PET-OMat-S (machine-learned potential) run on intermetallic Co4NiPtGa6 (I4/mmm), at 15 GPa finished: lowest q = 0 optical phonon frequency ν_opt (minus sign if imaginary) = 80.87 cm-1
DFT (r2SCAN) run on intermetallic Ru5Ni (P4/mmm), lattice fixed to that of Fe5Ni finished: lowest q = 0 optical phonon frequency ν_opt (minus sign if imaginary) = 114.5 cm-1
DFT (PBEsol) run on ZrSiC2 (Cm) finished: lowest q = 0 optical phonon frequency ν_opt (minus sign if imaginary) = 122.4 cm-1
PET-OMAD-S (machine-learned potential) run on magnesium zinc selenide (Mg2Zn3Se5) (I-4m2) finished: lowest q = 0 optical phonon frequency ν_opt (minus sign if imaginary) = 40.90 cm-1
DFT (PBEsol) run on Ge2Sn2SSe3 (Pmm2) finished: lowest q = 0 optical phonon frequency ν_opt (minus sign if imaginary) = -64.43 cm-1
DFT (r2SCAN) run on LaAuS2 (Pnnm) finished: lowest q = 0 optical phonon frequency ν_opt (minus sign if imaginary) = 36.54 cm-1, mean κ_lat (T = 300 K) = 2.158 W/m-K, average lattice thermal conductivity of the isotopically pure crystal at 300 K = 2.162 W/m-K
PET-OMat-S (machine-learned potential) run on CaB2S4 (Cccm) finished: lowest q = 0 optical phonon frequency ν_opt (minus sign if imaginary) = 79.60 cm-1, mean κ_lat (T = 300 K) = 6.611 W/m-K, average lattice thermal conductivity of the isotopically pure crystal at 300 K = 6.894 W/m-K
DFT (r2SCAN) run on intermetallic Ti4CuAg (Cmmm) finished: lowest q = 0 optical phonon frequency ν_opt (minus sign if imaginary) = 102.1 cm-1
r²SCAN+D3(BJ) run on RhAsSe (P213), at 10 GPa finished: lowest q = 0 optical phonon frequency ν_opt (minus sign if imaginary) = 135.4 cm-1, ε∞ (isotropic average) = 17.43, long-wavelength index of refraction (isotropic average) = 4.175, birefringence (ne − no) = 0.000
MACE-MPA-0 (machine-learned potential) run on lanthanum gold oxide (LaAuO2) (R-3m), (0001) in-plane biaxial strain of +1.5%, no out-of-plane cell relaxation finished: lowest q = 0 optical phonon frequency ν_opt (minus sign if imaginary) = 73.86 cm-1
hybrid DFT (HSE06) run on cadmium platinum phosphide (CdPt5P) (P4/mmm), lattice fixed to that of MgPt5P finished: lowest q = 0 optical phonon frequency ν_opt (minus sign if imaginary) = 65.14 cm-1
HSE03 run on lead vanadium oxide (Pb2VO4) (I4/mmm), lattice fixed to that of Ba2VO4 finished: lowest q = 0 optical phonon frequency ν_opt (minus sign if imaginary) = -156.8 cm-1
HSE12 run on HgGa7 (Fm-3m) finished: lowest q = 0 optical phonon frequency ν_opt (minus sign if imaginary) = 12.97 cm-1
DFT (PBEsol) run on lanthanum indium telluride (La2InTe) (P4/mmm) finished: lowest q = 0 optical phonon frequency ν_opt (minus sign if imaginary) = 49.18 cm-1
PET-MAD-S 1.6 (machine-learned potential) run on lutetium tantalum oxide (LuTaO4) (P2/c), +1.6% uniaxial strain parallel to [010] finished: lowest q = 0 optical phonon frequency ν_opt (minus sign if imaginary) = 89.82 cm-1
DFT (PBEsol) run on intermetallic PtAg2In (I-4m2) (remark: doubtful: it relaxed to a cell whose proportions differ from the given one's by over 8%) finished: lowest q = 0 optical phonon frequency ν_opt (minus sign if imaginary) = 92.63 cm-1, phonon contribution to the basal-plane electrical resistivity at 300 K = 7.283 μΩ cm, phonon-limited resistivity along the c axis at 300 K = 5.029 μΩ cm, electron-phonon interaction constant lambda = 0.282, electron MFP at 300 K = 15.88 nm
DFT (PBEsol) run on intermetallic Ti2TaNi (P4/mmm), lattice fixed to that of Ti2MoNi finished: lowest q = 0 optical phonon frequency ν_opt (minus sign if imaginary) = 145.3 cm-1
DFT (PBEsol) run on La2ScZrP4 (P2/m) finished: lowest q = 0 optical phonon frequency ν_opt (minus sign if imaginary) = 95.79 cm-1, electron-phonon interaction constant lambda = 0.213, electron MFP at 300 K = 12.52 nm
DFT (r2SCAN) run on indium gallium aluminum arsenide (In2Ga2AlAs5) (I-4m2), under biaxial strain of +0.8% in the (001) plane finished: lowest q = 0 optical phonon frequency ν_opt (minus sign if imaginary) = 49.95 cm-1
PET-OMat-S (machine-learned potential) run on europium silicide (EuSi2) (I4/mmm) finished: lowest q = 0 optical phonon frequency ν_opt (minus sign if imaginary) = 168.6 cm-1
MACE-MPA-0 (machine-learned potential) run on lithium cadmium tin bromide (Li2CdSnBr6) (R3) finished: lowest q = 0 optical phonon frequency ν_opt (minus sign if imaginary) = 44.73 cm-1
DFT (PBEsol) run on Sr2Zn2GeSn (P-6m2) finished: lowest q = 0 optical phonon frequency ν_opt (minus sign if imaginary) = 51.93 cm-1
DFT (PBEsol) run on Co2RhNi3Zn6 (Immm) finished: lowest q = 0 optical phonon frequency ν_opt (minus sign if imaginary) = 66.30 cm-1
SevenNet-0 (machine-learned potential) run on intermetallic NbWPd2 (Pmmm) finished: lowest q = 0 optical phonon frequency ν_opt (minus sign if imaginary) = 34.67 cm-1
DFT (PBEsol) run on cesium mercury fluoride (Cs2HgF5) (P4/mmm) finished: lowest q = 0 optical phonon frequency ν_opt (minus sign if imaginary) = 34.56 cm-1
DFT (PBEsol) run on cubic pyrochlore Ta2Ca2O7 finished: lowest q = 0 optical phonon frequency ν_opt (minus sign if imaginary) = 52.02 cm-1, ε∞ (isotropic average) = 4.928, long-wavelength index of refraction (isotropic average) = 2.220, birefringence (ne − no) = 0.000
MACE-MPA-0 (machine-learned potential) run on D022 Pt3Ta, lattice fixed to that of VPt3 finished: lowest q = 0 optical phonon frequency ν_opt (minus sign if imaginary) = 116.8 cm-1
DFT (PBEsol) run on intermetallic SrMgGa4 (P6/mmm) finished: lowest q = 0 optical phonon frequency ν_opt (minus sign if imaginary) = 72.98 cm-1, phonon contribution to the basal-plane electrical resistivity at 300 K = 16.46 μΩ cm, phonon-limited resistivity along the c axis at 300 K = 43.82 μΩ cm, electron-phonon interaction constant lambda = 0.829, electron MFP at 300 K = 5.430 nm
DFT (r2SCAN) run on Sr2SiO4 (I4/mmm) finished: lowest q = 0 optical phonon frequency ν_opt (minus sign if imaginary) = 149.8 cm-1, mean κ_lat (T = 300 K) = 11.53 W/m-K, κL perpendicular to c at 300 K = 12.37 W/m-K, κL along the c axis at 300 K = 9.840 W/m-K, average lattice thermal conductivity of the isotopically pure crystal at 300 K = 11.57 W/m-K
hybrid DFT (HSE06) run on In3GaP3As (Pm) finished: lowest q = 0 optical phonon frequency ν_opt (minus sign if imaginary) = 59.86 cm-1
DFT (PBEsol) run on Cd5S4Te (R3m) finished: lowest q = 0 optical phonon frequency ν_opt (minus sign if imaginary) = 21.98 cm-1, mean κ_lat (T = 300 K) = 3.786 W/m-K, κL perpendicular to c at 300 K = 4.541 W/m-K, average lattice thermal conductivity of the isotopically pure crystal at 300 K = 3.884 W/m-K
hybrid DFT (HSE06) run on scandium zirconium mercury nitride (ScZr2HgN) (P4/mmm) finished: lowest q = 0 optical phonon frequency ν_opt (minus sign if imaginary) = 105.6 cm-1